Calculated properties

triclinic ordered CuIn0.0625Ga0.9375TeS (space group P1, triclinic) was studied in HSEsol, where its energy of formation equals -0.54 eV per atom.
tetragonal CoFePt2 (space group P4/mmm, tetragonal) was studied in r2SCAN, where its energy of formation equals -0.24 eV per atom.